[LAK on r2SCAN geometries] a-InGaZnO4 at a low density of 5.24 g/cm³, In atom (neighbours O at 2.05, 2.08, 2.11, 2.24 and 2.26 Å; nearest metal In at 2.99 Å; 4.43 Å from the defect) at an O vacancy holding one H (charge 0; as H on metal; the missing O was bonded to 2 In and 2 Zn; nearest metals In at 1.8 Å, In at 2.2 Å, Zn at 2.3 Å, Zn at 2.5 Å and Ga at 4.0 Å) (remark: a learned potential made the glass; this form is never the stable one in HSE06): integrated s spin density within the atom's PAW sphere = 0.002 electrons, l = 1 projected spin population in the atom's PAW augmentation sphere = 0.002 electrons, d spin density integrated over the atom's PAW sphere = 0.001 electrons
[LAK on r2SCAN geometries] amorphous gallium zinc oxide with an atomic Ga:Zn ratio of 5:1, Ga atom (neighbours O at 1.81, 1.82, 1.87 and 1.89 Å; nearest metal Ga at 3.02 Å; 5.18 Å from the defect) at an O vacancy holding one H (charge 0; as H on metal; the missing O was bonded to 3 Ga; nearest metals Ga at 1.8 Å, Ga at 1.9 Å, Ga at 2.8 Å, Ga at 2.9 Å and Zn at 3.4 Å) (remark: a learned potential made the glass; the structure isn't a minimum in HSE06; this form is never the stable one in HSE06): integrated s spin density within the atom's PAW sphere = 0.002 electrons, l = 1 projected spin population in the atom's PAW augmentation sphere = 0.002 electrons, d spin density integrated over the atom's PAW sphere = 0.001 electrons
[HSE06 on r2SCAN geometries] amorphous indium gallium oxide with an atomic In:Ga ratio of 1:5, Ga atom (neighbours O at 1.81, 1.84, 2.01 and 2.04 Å; nearest metal Ga at 2.82 Å; 3.49 Å from the defect) at an O vacancy (charge +1; the missing O was bonded to 3 Ga; nearest metals Ga at 1.5 Å, Ga at 1.9 Å, Ga at 2.1 Å, Ga at 3.2 Å and Ga at 3.5 Å) (remark: a learned potential made the glass; this form is never the stable one in HSE06): integrated s spin density within the atom's PAW sphere = 0.005 electrons, l = 1 projected spin population in the atom's PAW augmentation sphere = 0.007 electrons, d spin density integrated over the atom's PAW sphere = 0.002 electrons
[r2SCAN] In-Ga-Zn oxide (amorphous, 1:3:6 metal atomic ratio), O atom (neighbours Zn at 1.88 Å (which has 4 O), Zn at 1.91 Å (4 O), In at 2.13 Å (5 O); 2.81 Å from the defect) at an O vacancy (charge +1; the missing O was bonded to 1 Ga and 3 Zn; nearest metals Zn at 1.8 Å, Zn at 2.1 Å, Zn at 2.3 Å, Ga at 2.7 Å and Zn at 2.9 Å) (remark: a learned potential made the glass; this form is never the stable one in HSE06): integrated s spin density within the atom's PAW sphere = 0.006 electrons, l = 1 projected spin population in the atom's PAW augmentation sphere = 0.047 electrons
[LAK on r2SCAN geometries] amorphous In-Ga oxide (In:Ga = 1:1), In atom (neighbours O at 2.13, 2.19, 2.22, 2.23, 2.23 and 2.29 Å; nearest metal Ga at 3.09 Å; 4.83 Å from the defect) at an O vacancy (charge +1; the missing O was bonded to 1 In and 2 Ga; nearest metals Ga at 1.7 Å, Ga at 1.7 Å, In at 2.6 Å, In at 3.6 Å and In at 3.9 Å) (remark: a learned potential made the glass; this form is never the stable one in HSE06): integrated s spin density within the atom's PAW sphere = 0.002 electrons, l = 1 projected spin population in the atom's PAW augmentation sphere = 0.001 electrons, d spin density integrated over the atom's PAW sphere = 0.001 electrons